Simulation summary

| compound | case | functional | remark | core-level Hf 4f7/2 binding-energy shift (relative to the substrate's own line) [eV] |
|---|---|---|---|---|
| hydroxylated monoclinic HfO2 (-111) facet with 2.3 terminal OH and 2.3 μ-OH groups per nm² | surface Hf atom (bonded to 6 O, and to N of the adsorbate; 1.8 Å below the adsorbate-free surface's top heavy atom; one of 2 alike) beside the adsorbed product of the step O-Hf(NEtMe)3* + O3 → O-Hf(NEtMe)2(NMeCHMe-OOOH)* (earlier: Hf(NEtMe)4 binds at O-H and loses NEtMe as HNEtMe), 0.76 nm⁻² coverage | PBEsol ΔSCF on r²SCAN+rVV10 geometries | its lab check passed, but had no case like this; the product may have lower forms; less sure for a transition metal in a compound | 0.01 |